Computed values

[r2SCAN] Sc2GaAl2N5 (R3m): electron effective mass = 0.47 m_e
[PBEsol] rhombohedral Sr2SbBr (R-3m): average volume per atom = 35.3 Å3/atom
[r2SCAN] monoclinic CdInGaSe2Te2 (C2) (remark: without LO-TO splitting): highest phonon wavenumber at q = 0 (without LO–TO splitting) = 237 cm^-1
[PBEsol] anatase TiO2 (I4_1/amd), uniaxial strain ε = -0.75% along [100]: strain energy per atom = 0.462 meV atom⁻¹, uniaxial normal stress (compression negative) = -1.756 GPa